First-principles data

| formula | symmetry | system | functional | remark | result |
|---|---|---|---|---|---|
| diamond cubic Si | Fd-3m | B on Si's site next to interstitial O, charge -1, atom: O with 2 Si at 1.61 to 1.62 Å, part of the defect | HSE06 ΔSCF on r²SCAN geometries | such values missed their lab check; one k-point can split like atoms by about 0.3 eV | core-level O 1s binding-energy shift (relative to interstitial O at charge 0) -0.40 eV |
| amorphous HfO<sub>2</sub> film on amorphous Al<sub>2</sub>O<sub>3</sub> | - | O atom (bonded to 1 Al at 1.76 Å and 3 Hf at 1.98 to 2.77 Å; 2.2 Å from the defect's centre; 0.3 Å into the amorphous HfO2 from the interface) at an O vacancy (charge 0; 0.5 Å into the amorphous Al2O3 from the interface) in a stack | HSE06 ΔSCF | atoms' shifts narrowly missed their lab check; one small model of the interface | core-level O 1s binding-energy shift (relative to the same atom without the defect) -0.03 eV |
| amorphous In-Ga-Zn-O (In:Ga:Zn = 3:1:1) | - | O atom (of a hydroxyl; neighbours Ga at 1.90 Å (which has 4 O), Zn at 2.00 Å (4 O); H at 0.974 Å; 0.97 Å from the defect) at interstitial H (charge -1; as a hydroxyl; nearest metals Ga at 2.4 Å, Zn at 2.7 Å, Ga at 2.8 Å, Zn at 2.8 Å and Zn at 3.0 Å) | LAK ΔSCF on r²SCAN geometries | a learned potential made the glass; it may ionize in a larger cell; metals trap two of the electrons, and in HSE06 such forms are almost never as stable as charge +1; includes a lasting rearrangement of the glass; without the cell's charged background, about 0.2 eV higher per unit of positive charge | core-level O 1s binding-energy shift (relative to its element's mean in the defect-free film) 1.61 eV |
| amorphous In-Ga-Zn-O (In:Ga:Zn = 1:3:2) | - | O atom (neighbours Zn at 1.97 Å (which has 4 O), In at 2.06 Å (4 O), In at 2.08 Å (5 O); 2.55 Å from the defect) at interstitial H (charge -1; as H on metal; nearest metals Ga at 1.5 Å, Zn at 2.5 Å, In at 2.5 Å, Ga at 3.0 Å and Zn at 3.4 Å) | r²SCAN ΔSCF | not checked against measurements; a learned potential made the glass; usually not the lowest form at this charge; without the cell's charged background, about 0.2 eV higher per unit of positive charge | core-level O 1s binding-energy shift (relative to its element's mean in the defect-free film) -0.95 eV |
| model structure 2 for the SiO<sub>2</sub>-on-Si(001) system | - | O atom (bonded to 2 Si at 1.64 to 1.65 Å with an angle of 163°; 3.8 Å from the defect's centre; 2.4 Å into the amorphous SiO2 from the interface) at interstitial H (charge +1; 5.4 Å into the amorphous SiO2 from the interface) in a stack | PBEsol ΔSCF on HSE06 geometries | atoms' shifts narrowly missed their lab check; one small model of the interface | core-level O 1s binding-energy shift (relative to the same atom without the defect) 0.59 eV; initial-state part of the O 1s shift (relative to the same atom without the defect) 0.61 eV; final-state (screening) part of the O 1s shift (relative to the same atom without the defect) -0.02 eV |
| α-cristobalite SiO<sub>2</sub>(101) surface with 4.9 single silanol groups per nm² | - | O atom (in a molecule with no bond to the surface; bonded to H and C; accepting 2 H bonds from O, donating an H bond to O) of intact adsorbed BuOH, surface concentration Γ = 0.61 nm⁻² | HSE06 ΔSCF on r²SCAN+rVV10 geometries | not checked against measurements | core-level O 1s binding-energy shift (relative to O bonded to H and C in gaseous BuOH) 0.13 eV |
| melt-quenched amorphous InGaZnO<sub>4</sub> (quench rate 3 K/ps) | - | O atom (of a hydroxyl; neighbours Ga at 1.87 Å (which has 4 O), Zn at 2.01 Å (4 O); H at 0.969 Å; 0.97 Å from the defect) at interstitial H (charge -1; as a hydroxyl; nearest metals Ga at 2.4 Å, Zn at 2.5 Å, Zn at 2.9 Å, Zn at 2.9 Å and Ga at 3.1 Å) | r²SCAN ΔSCF | a learned potential made the glass; metals trap two of the electrons, and in HSE06 such forms are almost never as stable as charge +1; without the cell's charged background, about 0.2 eV higher per unit of positive charge | core-level O 1s binding-energy shift (relative to its element's mean in the defect-free film) 1.79 eV |
| amorphous Al<sub>2</sub>O<sub>3</sub> surface with OH at an areal density of 7.2 nm⁻² | - | O atom (bonded to C and Hf, and to Al of the surface; O-C 1.42 Å, O-Hf 2.33 Å, O-surface Al 1.85 Å) of intact adsorbed Hf(OMe)4, surface concentration Γ = 0.90 nm⁻² | r²SCAN ΔSCF on r²SCAN+rVV10 geometries | not checked against measurements; one small patch, and a learned potential made the glass; the surface is metastable, as it has a lower form; partly dissociated, with a bond stretched by over 18%; a bond of the surface opens | core-level O 1s binding-energy shift (relative to O bonded to C and Hf in gaseous Hf(OMe)4) -0.32 eV; initial-state part of the O 1s shift (relative to O bonded to C and Hf in gaseous Hf(OMe)4) 0.33 eV; final-state (screening) part of the O 1s shift (relative to O bonded to C and Hf in gaseous Hf(OMe)4) -0.65 eV |
| bixbyite In2O3 | Ia-3 | Zn on In's site next to interstitial H, charge 0, on the In site with 6 O at 2.13 to 2.23 Å, atom: O with 1 H at 1.01 Å, 3 In at 2.22 to 2.50 Å, 1 Zn at 2.38 Å and 1 O at 2.61 Å, 1.0 Å from the defect | HSE06 ΔSCF on r²SCAN geometries | such values missed their lab check | core-level O 1s binding-energy shift (relative to the perfect crystal) 1.27 eV |
| SiO<sub>2</sub> on unstrained Si<sub>0.5</sub>Ge<sub>0.5</sub>(001) | - | O atom (bonded to 2 Si at 1.62 to 1.68 Å with an angle of 117°; 3.1 Å from the defect's centre; 0.4 Å into the amorphous SiO2 from the interface) at a Ge dangling bond (backed by two Si and one Ge) (charge 0; spin moment 1 μB; 1.4 Å into the Si0.5Ge0.5 from the interface) in a stack | PBEsol ΔSCF on HSE06 geometries | atoms' shifts narrowly missed their lab check; one small model of the interface; the alloy is an ordered stand-in; the mean of any spin-split line | core-level O 1s binding-energy shift (relative to the same atom without the defect) -0.04 eV |
| OH-covered 4H-SiC (0001) face (one OH per topmost silicon atom) | - | O atom (in ClMoO2; bonded to Mo; accepting an H bond from O; one of 2 alike) of the adsorbed product of the step O-H* + MoO2Cl2 → O-MoO2Cl* + HCl, surface concentration Γ = 1.02 nm⁻² | HSE06 ΔSCF on r²SCAN+rVV10 geometries | not checked against measurements; an idealized termination; the product may have lower forms; less sure, as electrons probably drifted into a level that the hole pulls down | core-level O 1s binding-energy shift (relative to O bonded to Mo in gaseous MoO2Cl2) -3.00 eV |
| amorphous HfO<sub>2</sub> film on amorphous InGa<sub>3</sub>Zn<sub>2</sub>O<sub>8</sub> | - | O atom (bonded to 1 Zn at 2.06 Å and 3 Hf at 2.15 to 2.20 Å; 4.7 Å from the defect's centre; 2.6 Å into the amorphous HfO2 from the interface) at an O vacancy (charge +2; 5.8 Å into the amorphous HfO2 from the interface) in a stack | PBEsol ΔSCF on HSE06 geometries | atoms' shifts narrowly missed their lab check; one small model of the interface | core-level O 1s binding-energy shift (relative to the same atom without the defect) 0.86 eV; initial-state part of the O 1s shift (relative to the same atom without the defect) 0.87 eV; final-state (screening) part of the O 1s shift (relative to the same atom without the defect) -0.01 eV |